Crystal & Case & Method & Remark & Quadrupole coupling C_Q of ¹⁷O [MHz] \\
\hline
amorphous InGaZnO4 (cooled at 3 K/ps) & O atom (bonded to 1 In, 1 Ga and 1 Zn; 2.47 Å from the defect) at an O vacancy holding one H (charge -1; as H on metal; the missing O was bonded to 1 In, 1 Ga and 2 Zn; nearest metals Ga at 1.7 Å, Zn at 1.9 Å, In at 2.4 Å, Zn at 2.5 Å and Ga at 3.5 Å) & HSE06 on r²SCAN geometries & such values missed their lab check; a learned potential made the glass; it may ionize in a larger cell; metals trap two of the electrons, and in HSE06 such forms are almost never as stable as charge +1 & 5.82 \\